| compound | space group | case | method | calculated lowest direct band-gap energy E_dir [eV] | ΔE vs. the undeformed cell [meV per atom] | avg. in-plane stress (+ = tension) [GPa] |
|---|---|---|---|---|---|---|
| SrMgS2O8 | R-3, No. 148 | biaxially strained by -1.5% in the (0001) plane | DFT-HSE06 | 8.255 | 2.202 | -2.001 |